Computed values

With r²SCAN, we obtain for ReCoB (Pnma) (r2SCAN structure, axes b < a < c) a resistivity–mean free path product for transport along a, constant-λ approximation of 23.5 ×10⁻¹⁶ Ω m², a b-axis ρ₀λ figure of merit in the constant-mean-free-path approximation of 8.40 ×10⁻¹⁶ Ω m², a c-axis ρ₀λ figure of merit in the constant-mean-free-path approximation of 16.6 ×10⁻¹⁶ Ω m² and a ratio λ/⟨σ⟩ of mean free path to direction-averaged conductivity (constant λ) of 13.5 ×10⁻¹⁶ Ω m².

Calculations on a single Co adatom on Ru(0001), with a full layer of H in fcc hollows with transition-state theory on r²SCAN+rVV10 (remark: this method missed its lab check on barriers) yield a rate constant k_hop(25 °C) per path, easiest direction of 520000 s⁻¹, a rate constant k_hop(100 °C) per path, easiest direction of 1.2e+07 s⁻¹, a rate constant k_hop(250 °C) per path, easiest direction of 4.7e+08 s⁻¹ and a rate constant k_hop(400 °C) per path, easiest direction of 3.5e+09 s⁻¹.